First-principles data

| compound | system | theory | remark | soft-mode frequency along a [cm-1] | soft-mode frequency along b [cm-1] | soft-mode frequency along c [cm-1] | soft-mode share of the ionic permittivity along a | soft-mode share of the ionic permittivity along b | soft-mode share of the ionic permittivity along c |
|---|---|---|---|---|---|---|---|---|---|
| (Y, F) co-doped anatase TiO2 (1 Y_Ti + 1 F_O in 8 f.u.) | lowest-energy configuration found, zero stress, space group P1, axes of the ideal anatase cell with a ≤ b | PBEsol | the same calculation in r2SCAN+rVV10 missed its lab check; functionals give different space groups; the cell is polar, so this may be a frozen ferroelectric's response | 128 | 28 | 255 | 0.16 | 0.66 | 0.11 |
| TiO2 in the rutile structure with Zn on 1 of the Ti sites and F on 2 of the O sites in 8 formula units | lowest-energy configuration found, zero stress, space group C2/m, axes of the ideal rutile cell with a ≤ b | PBEsol | the same calculation in r2SCAN+rVV10 missed its lab check; undoped rutile TiO2 comes out much too soft | 53 | 53 | 112 | 0.67 | 0.67 | 0.11 |
| rutile TiO2 with 4 interstitial H and 1 Ti vacancy in 16 formula units | lowest-energy configuration found, zero stress, space group C2/m, axes of the ideal rutile cell with a ≤ b | r2SCAN+rVV10 | this method missed its lab check; functionals disagree on whether it's polar; undoped rutile TiO2 comes out much too soft | 72 | 72 | 51 | 0.25 | 0.25 | 0.60 |
| perovskite compound KTaO3 | (001) film, biaxial ε∥ = +2%, SG Amm2, pc axes a ≤ b | LDA | the same calculation in r2SCAN+rVV10 missed its lab check; the cell is polar, so this may be a frozen ferroelectric's response; r2SCAN+rVV10 missed a lab check of how strain shifts anatase's soft mode; the soft mode is very sensitive to the pseudopotentials | 159 | 159 | 202 | 0.28 | 0.28 | 0.87 |
| TiO2 in its rutile form | P21/c phase in a (101) film epitaxially constrained to the IrO2 lattice, referred to ideal rutile axes | PBEsol | the same calculation in r2SCAN+rVV10 missed its lab check; r2SCAN+rVV10 missed a lab check of how strain shifts anatase's soft mode; undoped rutile TiO2 comes out much too soft | 80 | 125 | 80 | 0.58 | 0.95 | 0.66 |
| rutile-phase TiO2 with 1 substitutional Sn on the Ti sublattice per 8-formula-unit supercell | (001) thin film, 0% in-plane biaxial strain, C2/m structure, parent rutile axes a ≤ b | r2SCAN+rVV10 | this method missed its lab check; r2SCAN+rVV10 missed a lab check of how strain shifts anatase's soft mode; undoped rutile TiO2 comes out much too soft | 44 | 44 | 86 | 0.50 | 0.50 | 0.57 |
| perovskite LaScO3 | (001) film at 0% biaxial strain, space group Pnma, pseudocubic axes a ≤ b | r2SCAN+rVV10 | this method missed its lab check; r2SCAN+rVV10 missed a lab check of how strain shifts anatase's soft mode | 161 | 142 | 161 | 0.29 | 0.59 | 0.29 |
| Y-doped rutile TiO2 with 2 Y replacing Ti and 1 O vacancy per 12 formula units | space group P1, lowest-energy configuration sampled, fully relaxed at zero pressure, a ≤ b in the parent rutile frame | LDA | the same calculation in r2SCAN+rVV10 missed its lab check; the rutile cell can't hold a distortion that may lower it; functionals disagree on whether it's polar; the soft mode is very sensitive to the pseudopotentials; the cell is polar, so this may be a frozen ferroelectric's response; undoped rutile TiO2 comes out much too soft | 35 | 35 | 65 | 0.16 | 0.35 | 0.20 |
| perovskite cell of 8 CaTiO3 units with 1 of its calcium atoms replaced by magnesium | stress-free, space group Pm, pseudocubic axes a ≤ b ≤ c | LDA | the same calculation in r2SCAN+rVV10 missed its lab check; the cell is polar, so this may be a frozen ferroelectric's response | 121 | 79 | 96 | 0.30 | 0.31 | 0.10 |
| rutile TiO2 with 1 Be for Ti and 1 O vacancy in 8 formula units | lowest arrangement found, stress-free, space group P1, the ideal rutile cell's axes a ≤ b | r2SCAN+rVV10 | this method missed its lab check; the cell is polar, so this may be a frozen ferroelectric's response; undoped rutile TiO2 comes out much too soft | 106 | 106 | 154 | 0.15 | 0.11 | 0.37 |
| anatase-phase TiO2 in which 1 Al and 1 Ta replace Ti atoms in a cell of 16 formula units | stress-free Pmm2 phase, lowest-energy configuration sampled, parent anatase axes ordered a ≤ b | PBEsol | the same calculation in r2SCAN+rVV10 missed its lab check | 202 | 193 | 311 | 0.10 | 0.26 | 0.20 |
| 8-formula-unit anatase TiO2 cell containing 1 substitutional Pb_Ti and 2 interstitial H_i | lowest-energy configuration found, zero stress, space group P2, axes of the ideal anatase cell with a ≤ b | r2SCAN+rVV10 | this method missed its lab check | 245 | 245 | 259 | 0.10 | 0.10 | 0.17 |
| superlattice built from repeated rutile TiO2/SiO2 (101) bilayers | alternating slabs of 1 and 1 cation planes, no applied stress, P21, directions indexed on the ideal rutile cell | PBEsol | the same calculation in r2SCAN+rVV10 missed its lab check; the cell is polar, so this may be a frozen ferroelectric's response; undoped rutile TiO2 comes out much too soft | 125 | 117 | 204 | 0.74 | 0.56 | 0.38 |
| perovskite cell of 8 SrZrO3 units with 6 of its strontium atoms replaced by barium | one quasi-random supercell, stress: none, space group: P21/m, pseudocubic axes: a ≤ b ≤ c | PBEsol | the same calculation in r2SCAN+rVV10 missed its lab check | 72 | 78 | 110 | 0.18 | 0.13 | 0.11 |
| TiO2 in its rutile form | (101) film at -0.5% biaxial strain, space group P21/c, the ideal rutile cell's axes | PBEsol | the same calculation in r2SCAN+rVV10 missed its lab check; its symmetry isn't settled; r2SCAN+rVV10 missed a lab check of how strain shifts anatase's soft mode; undoped rutile TiO2 comes out much too soft | 70 | 100 | 70 | 0.22 | 0.94 | 0.94 |
| Sr3Ti2O7 in the Ruddlesden-Popper structure with 4 substitutional Ba on the Sr sublattice per 2-formula-unit cell | lowest arrangement found, stress-free, space group Fmm2, the ideal Ruddlesden-Popper cell's axes a ≤ b | r2SCAN+rVV10 | this method missed its lab check; functionals disagree on whether it's polar; the cell is polar, so this may be a frozen ferroelectric's response | 81 | 81 | 172 | 0.41 | 0.41 | 0.36 |
| perovskite CaTiO3 with 1 Ga for Ti and 1 Nb for Ti in 8 formula units | lowest arrangement found, stress-free, space group P1, pseudocubic axes a ≤ b ≤ c | PBEsol | the same calculation in r2SCAN+rVV10 missed its lab check; functionals disagree on how polar it is; the cell is polar, so this may be a frozen ferroelectric's response | 88 | 63 | 94 | 0.15 | 0.71 | 0.13 |
| Al-doped rutile TiO2 with 2 Al replacing Ti and 1 O vacancy per 8 formula units | most energetically favorable configuration examined, (101) film epitaxially constrained to the IrO2 lattice, symmetry P1, ideal rutile parent-cell axes | PBEsol | the same calculation in r2SCAN+rVV10 missed its lab check; r2SCAN+rVV10 missed a lab check of how strain shifts anatase's soft mode; undoped rutile TiO2 comes out much too soft | 264 | 264 | 127 | 0.15 | 0.17 | 0.42 |
| rutile TiO2 | (001) film strained 50% of the way to the lattice of SnO2, space group I-4, the ideal rutile cell's axes a ≤ b | r2SCAN+rVV10 | this method missed its lab check; its symmetry isn't settled; r2SCAN+rVV10 missed a lab check of how strain shifts anatase's soft mode; undoped rutile TiO2 comes out much too soft | 105 | 105 | 121 | 0.35 | 0.35 | 0.98 |
| RP-phase Ba2ZrO4 | epitaxial (001) film at -2% misfit strain, I4/mmm symmetry, axes referred to the undistorted Ruddlesden-Popper cell, a ≤ b | PBEsol | the same calculation in r2SCAN+rVV10 missed its lab check; its symmetry isn't settled; r2SCAN+rVV10 missed a lab check of how strain shifts anatase's soft mode | 111 | 111 | 149 | 0.61 | 0.61 | 0.52 |
| perovskite SrTiO3 with 1 Zr for Ti in 8 formula units | stress-free, space group R3, pseudocubic axes a ≤ b ≤ c | LDA | the same calculation in r2SCAN+rVV10 missed its lab check; the cell is polar, so this may be a frozen ferroelectric's response; omits the quantum motion that keeps real SrTiO3 non-polar | 137 | 137 | 137 | 0.23 | 0.23 | 0.23 |
| superlattice built from repeated rutile TiO2/GeO2 (001) bilayers | cation planes per layer: 3/1, stress: zero, SG Amm2, axes: ideal rutile with a ≤ b | r2SCAN+rVV10 | this method missed its lab check; the cell is polar, so this may be a frozen ferroelectric's response; undoped rutile TiO2 comes out much too soft | 129 | 129 | 120 | 0.37 | 0.37 | 0.60 |
| anatase TiO2 with 1 Ba for Ti and 1 O vacancy in 16 formula units | lowest arrangement found, stress-free, space group P1, the ideal anatase cell's axes a ≤ b | r2SCAN+rVV10 | this method missed its lab check; the anatase cell is partly reconstructed; functionals disagree on whether it's polar; the cell is polar, so this may be a frozen ferroelectric's response | 41 | 259 | 333 | 0.21 | 0.30 | 0.11 |
| perovskite cell of 4 SrTiO3 units with 1 of its titanium atoms replaced by zirconium | P1 film in (001) orientation, strained +3% along both in-plane directions, a ≤ b in the pseudocubic basis | LDA | the same calculation in r2SCAN+rVV10 missed its lab check; for one orientation of the dopants; the cell is polar, so this may be a frozen ferroelectric's response; r2SCAN+rVV10 missed a lab check of how strain shifts anatase's soft mode; omits the quantum motion that keeps real SrTiO3 non-polar | 78 | 65 | 41 | 0.18 | 0.20 | 0.17 |